Calculations on a single magnesium atom on the (111) face of aluminum with r2SCAN+rVV10 yield a nearest-neighbor Al distance at the lowest-energy site of 2.85 angstrom, an adatom height at the lowest-energy site, relative to the outermost atom of the clean surface of 2.28 angstrom, a Hirshfeld spin moment (absolute value) of the adsorbed atom at its global-minimum adsorption site of 0.00 μ_B and a hcp−fcc hollow-site energy difference of -0.021 eV.